## HgTlInSnI4 (space group Cm)
r2SCAN+SOC results
enthalpy of mixing ΔH_mix from the C2/m end members HgTl2SnI4 and HgIn2SnI4: 0.182 meV per atom